amorphous InGaZnO₄ (a-InGaZnO₄), O atom (neighbours Zn at 1.98 Å (which has 4 O), In at 2.19 Å (6 O), In at 2.23 Å (5 O), In at 2.24 Å (6 O); 2.63 Å from the defect) at an O vacancy holding one H (charge +1; as H on metal; the missing O was bonded to 2 In and 2 Zn; nearest metals Zn at 1.9 Å, In at 2.0 Å, In at 2.4 Å, Zn at 2.5 Å and Zn at 3.8 Å) | r2SCAN (remark: such values missed their lab check; a learned potential made the glass) | C_Q(¹⁷O): -1.59 MHz | quadrupolar asymmetry: 0.66